Formula, Symmetry, System, Method, Substitution energy E_sub [eV]
YAl3In2N6, P3m1, "O_N defect (site 1 of 6), 1 in 24", r2SCAN+D3(BJ)-ATM, -2.44